Compound  Symmetry  Method  Average distance d_avg from Cl to the 4 nearest atoms [angstrom]
Ba3BrCl5  Amm2, No. 38  r²SCAN  3.262
Li6Br2ICl3  P1  r²SCAN  2.399